## HfPt₂S₃Se₃ (No. 156)
rVV10 results
V/N: 21.7 Å³/atom